Calculated properties

At the DFT (r2SCAN) level, Mg substituting for Ag in IrAgCu6 in P4/mmm (1 in 4) shows a substitution energy E_sub of -0.50 eV.
At the DFT (r2SCAN) level, a S_P center in GaInPSb in I2₁2₁2₁ (1-in-8 replacement) (remark: doubtful) shows a substitution energy E_sub of 0.19 eV.
At the PET-OMat-S+D3(BJ) (machine-learned potential) level, In substituting for Sn (site 1 of 2) in Zr2TiSn2Se10 in P3m1 (1 in 6) shows a substitution energy E_sub of 0.39 eV.
At the DFT (LDA) level, a W_Ta center in AlNb₂TaB₈ in P6/mmm (1-in-4 replacement) (remark: doubtful: it includes the strain energy of another functional's geometry) shows a substitution energy E_sub of 1.76 eV.
At the hybrid DFT (HSE06) level, a Bi_Ge center in γ-Mg₂GeO₄ (1-in-8 replacement) (remark: doubtful: it includes the strain energy of another functional's geometry) shows a substitution energy E_sub of 3.83 eV.
According to hybrid DFT (HSE06), a Fe_Si center in La₂SiO₅ in P2₁/c (1-in-4 replacement) has a substitution energy E_sub of 5.81 eV.
At the MACE-MPA-0 (machine-learned potential) level, a Sn_As center (site 2 of 6) in AlIn₆As₆Sb in Cm (1-in-18 replacement) shows a substitution energy E_sub of 0.89 eV.
At the DFT (r2SCAN) level, a P_Se center (site 1 of 3) in ordered CdSe₀.₇₅Te₀.₂₅ in Pc (1-in-12 replacement) shows a substitution energy E_sub of 2.26 eV.